Simulation summary

* Pb3Sn2HgTe6 (Pm, No. 6), lead-site aluminum (Al_Pb) (site 2 of 3), 1/6 substitution: r2SCAN meta-GGA lattice constant a 7.771 Å, lattice constant b 4.496 Å, lattice constant c 11.11 Å, mean distance from the doped site to its 6 nearest neighbours 2.890 Å, change in volume per atom -3.010 %